GGA-PBEsol run on orthorhombic scandium tin germanide Sc4Sn3Ge [#25], uniaxial strain ε = -2% along [001] finished: volume per atom = 21.6 Å³/atom